Simulation summary

Calculations on a Ga atom (neighbours O at 1.82, 1.83, 1.85 and 1.89 Å; nearest metal Zn at 3.13 Å; 4.71 Å from the defect) at an O vacancy (charge +1; the missing O was bonded to 2 Ga and 1 Zn; nearest metals Ga at 1.8 Å, Zn at 2.1 Å, Ga at 2.7 Å, Zn at 3.1 Å and Zn at 3.6 Å) in amorphous InGaZnO4 of low density (5.24 g/cm³) with LAK on r²SCAN geometries (remark: not checked against measurements; a learned potential made the glass; the isotropic part lacks core polarization; this form is never the stable one in HSE06) yield an isotropic component of the ⁶⁹Ga hyperfine coupling tensor of 56.9 MHz, a gallium-69 principal hyperfine value of least magnitude of 54.0 MHz, a principal ⁶⁹Ga hyperfine coupling constant of intermediate magnitude of 54.5 MHz and a largest-magnitude principal value of the ⁶⁹Ga hyperfine tensor of 62.0 MHz.